{"formula": "Ba2GaTaO6", "sg": "R-3m", "xc": "r²SCAN", "electron density-of-states effective mass [m₀]": 1.8, "effective density of states in the conduction band at 300 K [cm⁻³]": 5.9e+19, "ΔE to next CB [eV]": 0.24, "hole mass [m₀]": 3.8, "hole density-of-states effective mass [m₀]": 3.3, "300 K effective density of valence-band states N_V [cm⁻³]": 1.5e+20}
{"formula": "Lu2PbF8", "sg": "C2/m, no. 12", "xc": "r²SCAN", "electron density-of-states effective mass [m₀]": 1.2, "effective density of states in the conduction band at 300 K [cm⁻³]": 3.4e+19, "ΔE to next CB [eV]": 1.33, "hole mass [m₀]": 7.0, "hole density-of-states effective mass [m₀]": 15, "300 K effective density of valence-band states N_V [cm⁻³]": 1.5e+21}
{"formula": "CeCmV2O8", "sg": "I-4m2, no. 119", "xc": "r²SCAN+U", "electron density-of-states effective mass [m₀]": 0.64, "effective density of states in the conduction band at 300 K [cm⁻³]": 1.3e+19, "CB1–CB2 separation within the CBM spin channel [eV]": 0.66, "energy distance to the bottom of the conduction band of opposite spin [eV]": 0.19, "hole mass [m₀]": 19, "hole density-of-states effective mass [m₀]": 16}
{"formula": "SrGaPO", "sg": "P63mc", "xc": "r²SCAN", "electron density-of-states effective mass [m₀]": 1.3, "effective density of states in the conduction band at 300 K [cm⁻³]": 3.6e+19, "ΔE to next CB [eV]": 0.00, "hole mass [m₀]": 0.61, "hole density-of-states effective mass [m₀]": 1.3, "300 K effective density of valence-band states N_V [cm⁻³]": 3.6e+19}
{"formula": "ScSeO4", "sg": "Pc", "xc": "r²SCAN", "electron density-of-states effective mass [m₀]": 2.7, "effective density of states in the conduction band at 300 K [cm⁻³]": 1.1e+20, "ΔE to next CB [eV]": 0.07, "hole mass [m₀]": 5.7, "hole density-of-states effective mass [m₀]": 6.9, "300 K effective density of valence-band states N_V [cm⁻³]": 4.5e+20}
{"formula": "ordered Na2Se0.5S0.5", "sg": "I4_1/amd, no. 141", "xc": "r²SCAN+rVV10", "electron density-of-states effective mass [m₀]": 0.28, "effective density of states in the conduction band at 300 K [cm⁻³]": 3.8e+18, "ΔE to next CB [eV]": 1.05, "hole mass [m₀]": 3.2, "hole density-of-states effective mass [m₀]": 8.7, "300 K effective density of valence-band states N_V [cm⁻³]": 6.5e+20}
{"formula": "CaMg2As2", "sg": "P-3m1", "xc": "r²SCAN", "electron density-of-states effective mass [m₀]": 1.6, "effective density of states in the conduction band at 300 K [cm⁻³]": 5.2e+19, "ΔE to next CB [eV]": 1.09, "hole mass [m₀]": 0.43, "hole density-of-states effective mass [m₀]": 0.56, "300 K effective density of valence-band states N_V [cm⁻³]": 1.1e+19}
{"formula": "PaRb2Br2Cl4", "sg": "I4/mmm, no. 139", "xc": "r²SCAN+rVV10", "electron density-of-states effective mass [m₀]": 8.6, "effective density of states in the conduction band at 300 K [cm⁻³]": 6.3e+20, "CB1–CB2 separation within the CBM spin channel [eV]": 0.01, "energy distance to the bottom of the conduction band of opposite spin [eV]": 0.44, "hole density-of-states effective mass [m₀]": 24, "300 K effective density of valence-band states N_V [cm⁻³]": 2.9e+21}
{"formula": "MnCuCsSe2", "sg": "Cmme, no. 67", "xc": "r²SCAN+rVV10", "electron density-of-states effective mass [m₀]": 0.55, "effective density of states in the conduction band at 300 K [cm⁻³]": 1e+19, "CB1–CB2 separation within the CBM spin channel [eV]": 0.31, "hole mass [m₀]": 2.2, "hole density-of-states effective mass [m₀]": 3.1, "300 K effective density of valence-band states N_V [cm⁻³]": 1.4e+20}
{"formula": "IrLa3O7", "sg": "Cmcm, no. 63", "xc": "r²SCAN", "electron density-of-states effective mass [m₀]": 6.7, "effective density of states in the conduction band at 300 K [cm⁻³]": 4.4e+20, "CB1–CB2 separation within the CBM spin channel [eV]": 0.00, "hole mass [m₀]": 5.1, "hole density-of-states effective mass [m₀]": 7.0, "300 K effective density of valence-band states N_V [cm⁻³]": 4.6e+20}
{"formula": "CrZrNbO6", "sg": "P42nm", "xc": "r²SCAN+U", "electron density-of-states effective mass [m₀]": 1.4, "effective density of states in the conduction band at 300 K [cm⁻³]": 4.2e+19, "CB1–CB2 separation within the CBM spin channel [eV]": 0.31, "hole mass [m₀]": 6.9, "hole density-of-states effective mass [m₀]": 10, "300 K effective density of valence-band states N_V [cm⁻³]": 8.5e+20}
{"formula": "BiLa3O4Cl4", "sg": "Amm2, no. 38", "xc": "r²SCAN", "electron density-of-states effective mass [m₀]": 3.0, "effective density of states in the conduction band at 300 K [cm⁻³]": 1.3e+20, "ΔE to next CB [eV]": 0.18, "hole mass [m₀]": 2.1, "hole density-of-states effective mass [m₀]": 1.8, "300 K effective density of valence-band states N_V [cm⁻³]": 6.3e+19}
{"formula": "Mg3B2O6", "sg": "Pnnm, no. 58", "xc": "r²SCAN", "electron density-of-states effective mass [m₀]": 0.46, "effective density of states in the conduction band at 300 K [cm⁻³]": 7.8e+18, "ΔE to next CB [eV]": 0.88, "hole mass [m₀]": 4.7, "hole density-of-states effective mass [m₀]": 8.0, "300 K effective density of valence-band states N_V [cm⁻³]": 5.6e+20}
{"formula": "WTlSbO6", "sg": "Ima2, no. 46", "xc": "r²SCAN", "electron density-of-states effective mass [m₀]": 2.2, "effective density of states in the conduction band at 300 K [cm⁻³]": 8.3e+19, "ΔE to next CB [eV]": 0.44, "hole mass [m₀]": 3.1, "hole density-of-states effective mass [m₀]": 5.2, "300 K effective density of valence-band states N_V [cm⁻³]": 3e+20}
{"formula": "Na2Co2MnO6", "sg": "C2/m", "xc": "r²SCAN+U", "electron density-of-states effective mass [m₀]": 3.2, "effective density of states in the conduction band at 300 K [cm⁻³]": 1.5e+20, "CB1–CB2 separation within the CBM spin channel [eV]": 0.13, "energy distance to the bottom of the conduction band of opposite spin [eV]": 0.48, "hole mass [m₀]": 3.8, "hole density-of-states effective mass [m₀]": 6.4}
{"formula": "Ra2MgB2O6", "sg": "R-3m, no. 166", "xc": "r²SCAN", "electron density-of-states effective mass [m₀]": 0.39, "effective density of states in the conduction band at 300 K [cm⁻³]": 6.2e+18, "ΔE to next CB [eV]": 0.69, "hole mass [m₀]": 2.7, "hole density-of-states effective mass [m₀]": 2.9, "300 K effective density of valence-band states N_V [cm⁻³]": 1.2e+20}
{"formula": "YbSbO3", "sg": "R-3, no. 148", "xc": "r²SCAN", "electron density-of-states effective mass [m₀]": 37, "effective density of states in the conduction band at 300 K [cm⁻³]": 5.7e+21, "CB1–CB2 separation within the CBM spin channel [eV]": 3.05, "hole mass [m₀]": 2.8, "hole density-of-states effective mass [m₀]": 9.4, "300 K effective density of valence-band states N_V [cm⁻³]": 7.2e+20}
{"formula": "C12H8BrClN2O4", "sg": "P-1", "xc": "r²SCAN+rVV10", "electron density-of-states effective mass [m₀]": 4.5, "effective density of states in the conduction band at 300 K [cm⁻³]": 2.4e+20, "ΔE to next CB [eV]": 0.10, "hole mass [m₀]": 6.9, "hole density-of-states effective mass [m₀]": 6.8, "300 K effective density of valence-band states N_V [cm⁻³]": 4.5e+20}
{"formula": "C3H6KO7P", "sg": "P2_12_12_1, no. 19", "xc": "r²SCAN+rVV10", "electron density-of-states effective mass [m₀]": 14, "effective density of states in the conduction band at 300 K [cm⁻³]": 1.3e+21, "ΔE to next CB [eV]": 0.00, "hole mass [m₀]": 14, "hole density-of-states effective mass [m₀]": 15, "300 K effective density of valence-band states N_V [cm⁻³]": 1.4e+21}
{"formula": "PdSe2", "sg": "C2/c", "xc": "r²SCAN", "electron density-of-states effective mass [m₀]": 1.2, "effective density of states in the conduction band at 300 K [cm⁻³]": 3.1e+19, "ΔE to next CB [eV]": 0.59, "hole mass [m₀]": 0.62, "hole density-of-states effective mass [m₀]": 1.5, "300 K effective density of valence-band states N_V [cm⁻³]": 4.6e+19}
{"formula": "RbPaSe2S", "sg": "P4/mmm", "xc": "r²SCAN+rVV10", "electron density-of-states effective mass [m₀]": 6.1, "effective density of states in the conduction band at 300 K [cm⁻³]": 3.8e+20, "ΔE to next CB [eV]": 0.00, "hole mass [m₀]": 0.48, "hole density-of-states effective mass [m₀]": 1.1, "300 K effective density of valence-band states N_V [cm⁻³]": 3e+19}
{"formula": "CuK2P2O7", "sg": "P-42_1m, no. 113", "xc": "r²SCAN", "electron density-of-states effective mass [m₀]": 25, "effective density of states in the conduction band at 300 K [cm⁻³]": 3.1e+21, "CB1–CB2 separation within the CBM spin channel [eV]": 3.11, "hole mass [m₀]": 3.6, "hole density-of-states effective mass [m₀]": 7.1, "300 K effective density of valence-band states N_V [cm⁻³]": 4.8e+20}
{"formula": "Te6O11Cl2", "sg": "Cmcm, no. 63", "xc": "r²SCAN+rVV10", "electron density-of-states effective mass [m₀]": 3.2, "effective density of states in the conduction band at 300 K [cm⁻³]": 1.4e+20, "ΔE to next CB [eV]": 0.00, "hole mass [m₀]": 3.0, "hole density-of-states effective mass [m₀]": 4.7, "300 K effective density of valence-band states N_V [cm⁻³]": 2.6e+20}
{"formula": "RbGeH3", "sg": "P2_1/m, no. 11", "xc": "r²SCAN", "electron density-of-states effective mass [m₀]": 0.72, "effective density of states in the conduction band at 300 K [cm⁻³]": 1.5e+19, "ΔE to next CB [eV]": 0.58, "hole mass [m₀]": 1.2, "hole density-of-states effective mass [m₀]": 1.4, "300 K effective density of valence-band states N_V [cm⁻³]": 4.2e+19}
{"formula": "MgAgAs-type PdHoSb", "xc": "r²SCAN", "electron density-of-states effective mass [m₀]": 2.4, "effective density of states in the conduction band at 300 K [cm⁻³]": 9.4e+19, "ΔE to next CB [eV]": 1.89, "hole mass [m₀]": 0.21, "hole density-of-states effective mass [m₀]": 0.62, "300 K effective density of valence-band states N_V [cm⁻³]": 1.2e+19}
{"formula": "NpLiRbTe3", "sg": "Cmcm, no. 63", "xc": "r²SCAN+rVV10", "electron density-of-states effective mass [m₀]": 11, "effective density of states in the conduction band at 300 K [cm⁻³]": 8.7e+20, "CB1–CB2 separation within the CBM spin channel [eV]": 0.00, "hole mass [m₀]": 2.4, "hole density-of-states effective mass [m₀]": 3.2, "300 K effective density of valence-band states N_V [cm⁻³]": 1.5e+20}
{"formula": "C22H26CuF6N6O2Si", "sg": "P-1, no. 2", "xc": "r²SCAN+rVV10", "electron density-of-states effective mass [m₀]": 12, "effective density of states in the conduction band at 300 K [cm⁻³]": 1.1e+21, "CB1–CB2 separation within the CBM spin channel [eV]": 1.12, "energy distance to the bottom of the conduction band of opposite spin [eV]": 1.10, "hole density-of-states effective mass [m₀]": 14, "300 K effective density of valence-band states N_V [cm⁻³]": 1.3e+21}
{"formula": "PaTl2Li2Se4", "sg": "C2/m, no. 12", "xc": "r²SCAN+rVV10", "electron density-of-states effective mass [m₀]": 9.7, "effective density of states in the conduction band at 300 K [cm⁻³]": 7.5e+20, "CB1–CB2 separation within the CBM spin channel [eV]": 0.00, "hole density-of-states effective mass [m₀]": 21, "300 K effective density of valence-band states N_V [cm⁻³]": 2.4e+21, "valence-band separation E_v1 − E_v2 within the VBM spin channel [eV]": 1.21}
{"formula": "SrBi2O7B2", "sg": "P6_3/m, no. 176", "xc": "r²SCAN+rVV10", "electron density-of-states effective mass [m₀]": 4.4, "effective density of states in the conduction band at 300 K [cm⁻³]": 2.3e+20, "ΔE to next CB [eV]": 0.00, "hole mass [m₀]": 1.4, "hole density-of-states effective mass [m₀]": 2.9, "300 K effective density of valence-band states N_V [cm⁻³]": 1.3e+20}
{"formula": "VZnP2O7", "sg": "P2_1/c, no. 14", "xc": "r²SCAN+U", "electron density-of-states effective mass [m₀]": 0.53, "effective density of states in the conduction band at 300 K [cm⁻³]": 9.7e+18, "CB1–CB2 separation within the CBM spin channel [eV]": 1.23, "hole density-of-states effective mass [m₀]": 32, "300 K effective density of valence-band states N_V [cm⁻³]": 4.6e+21, "valence-band separation E_v1 − E_v2 within the VBM spin channel [eV]": 0.00}
{"formula": "SrCeBr6", "sg": "C2/m", "xc": "r²SCAN+rVV10", "electron density-of-states effective mass [m₀]": 39, "effective density of states in the conduction band at 300 K [cm⁻³]": 6.2e+21, "ΔE to next CB [eV]": 0.10, "hole mass [m₀]": 3.5, "in-plane effective mass of holes [m₀]": 4.3, "hole density-of-states effective mass [m₀]": 4.7}
{"formula": "C12H7Cl4NO2S", "sg": "P-1, no. 2", "xc": "r²SCAN+rVV10", "electron density-of-states effective mass [m₀]": 2.9, "effective density of states in the conduction band at 300 K [cm⁻³]": 1.2e+20, "ΔE to next CB [eV]": 0.23, "hole mass [m₀]": 37, "hole density-of-states effective mass [m₀]": 14, "300 K effective density of valence-band states N_V [cm⁻³]": 1.3e+21}